First-principles data

Compound; Case; Functional; Remark; O K-edge XAS onset shift vs. the same atom in the defect-free structure [eV]; E_centroid(with defect) − E_centroid(without defect) for the same atom's O K-edge absorption [eV]
InGaZnO₄ (amorphous, low density, 4.75 g/cm³); "O atom (neighbours Ga at 1.86 Å (which has 4 O), Zn at 1.99 Å (4 O), In at 2.13 Å (5 O); 1.7 Å from the defect) at an O vacancy (charge +2; the missing O was bonded to 1 In, 1 Ga and 1 Zn; nearest metals Zn at 2.0 Å, In at 2.3 Å, Ga at 2.9 Å, Zn at 3.2 Å and Ga at 3.3 Å)"; r2SCAN with a full core hole; "such values missed their lab check; a learned potential made the glass"; 0.24; -0.06